DFT results

Formula, Symmetry, Case, Method, Tensile surface stress averaged over directions [N/m]
lanthanum cobalt antimonide (LaCoSb2), P4/nmm, "(100) facet, LaCoSb2 termination above LaCoSb2", r2SCAN meta-GGA, 0.5
Zr-Al compound Zr5Al3, I4/mcm, "(101) facet, Zr termination above Al", r2SCAN meta-GGA, 0.8
BrCuH6N2 (110) surface, C2/c, 2 H termination above Br, r²SCAN+rVV10, 0.2
Pt2Mo-type MoNi2 (011) surface, -, Ni termination above Mo, r2SCAN meta-GGA, 3.7
Sc-W-Ru compound Sc5WRu6, Cmmm, "(010) facet, 2 Sc termination above 2 Ru", r2SCAN meta-GGA, 1.0
GdAu2Si2, I4/mmm, "(001) surface, ending in half a plane of Gd over Si", r2SCAN meta-GGA, 1.2
BaB6, Pm-3m, "(111) surface, ending in 3 B over Ba", r2SCAN meta-GGA, 0.7
Y-Co-Ga compound Y5Co5Ga, Cmcm, "(011) facet, Co termination above Y, Y, YCo2, Y and YCo2", r2SCAN meta-GGA, 1.6
Mg-Ni-Ga compound Mg2Ni3Ga, R-3m, "(01-12) facet, a half-occupied layer of NiGa termination above Mg", r2SCAN meta-GGA, 1.5
O3S (001) surface, P21/c, O termination above O and SO, r²SCAN+rVV10, 0.0
beta-TeO2, Pbca, "(106) surface, ending in O (out of TeO) over TeO (out of TeO2), O, O (out of TeO2), Te (out of TeO) and TeO", r²SCAN+rVV10, 0.4
titanium telluride (Ti5Te4), I4/m, "(310) facet, Te termination above Ti, Te and Ti", r2SCAN meta-GGA, -0.2
barium gallium germanide (BaGaGe), P63/mmc, "(0001) facet, a half-occupied layer of Ba termination above Ge", r2SCAN meta-GGA, 0.4
iridarsenite (As2Ir), P21/c, "(001) facet, As termination above As and Ir", r2SCAN meta-GGA, -0.7
lanthanum niobium nitride (LaNb2N3), Immm, "(011) facet, a half-occupied layer of La termination above N", r2SCAN meta-GGA, 1.3
calcium scandium tantalum nitride (Ca2ScTaN4), P2/m, "(111) facet, 2 N termination above Ca2ScTa", r2SCAN meta-GGA, 1.8